Simulation summary

HSE06 on r2SCAN geometries run on amorphous Ga-Zn-O with Ga:Zn = 1:5, Zn atom (bonded to 4 O; 3.84 Å from the defect) at interstitial H (charge -1; as a hydroxyl; nearest metals Zn at 2.5 Å, Zn at 2.5 Å, Zn at 2.6 Å, Zn at 2.6 Å and Zn at 2.9 Å) (remark: such values missed their lab check; a learned potential made the glass; it may ionize in a larger cell; metals trap two of the electrons, and in HSE06 such forms are almost never as stable as charge +1; includes a lasting rearrangement of the glass; the sign means little, as η is near 1) finished: quadrupole coupling C_Q of ⁶⁷Zn = -17.4 MHz
LAK on r2SCAN geometries run on amorphous 2:1:3 indium-gallium-zinc oxide, Zn atom (neighbours O at 1.92, 1.93, 2.05 and 2.12 Å; nearest metal Ga at 2.78 Å; 3.74 Å from the defect) at an O vacancy (charge +2; the missing O was bonded to 2 Ga and 2 Zn; nearest metals Ga at 1.9 Å, Zn at 2.4 Å, Ga at 2.4 Å, Zn at 2.5 Å and Zn at 3.6 Å) (remark: such values missed their lab check; a learned potential made the glass; includes a lasting rearrangement of the glass) finished: quadrupole coupling C_Q of ⁶⁷Zn = 27.2 MHz, field-gradient asymmetry η = 0.42